{"formula": "amorphous In-Ga-O with In:Ga = 1:2", "case": "In atom (bonded to 5 O; 3.13 Å from the defect) at an O vacancy (charge +2; the missing O was bonded to 3 Ga; nearest metals Ga at 1.8 Å, Ga at 2.1 Å, Ga at 2.8 Å, In at 3.1 Å and Ga at 3.5 Å)", "xc": "HSE06 on r2SCAN geometries", "remark": "such values missed their lab check, which had only other elements; a learned potential made the glass", "quadrupole coupling C_Q of ¹¹⁵In [MHz]": 359}